{"compound": "C16S2Te", "space_group": "P-1", "method": "HSE06", "computed band-gap energy [eV]": 0.0}